Simulation summary

* δ′-NbN [P63/mmc]: r2SCAN, for the best-conducting or the mean polarisation photon energy at which the interband ε_2 reaches 1 for the best-conducting or the mean polarization 0.59 eV, lowest plasmon energy (best-conducting or mean polarization) 12.36 eV
* ordered Sr0.5Ca0.5CuO2 [I4/mmm]: r2SCAN, for the best-conducting or the mean polarisation photon energy at which the interband ε_2 reaches 1 for the best-conducting or the mean polarization 2.00 eV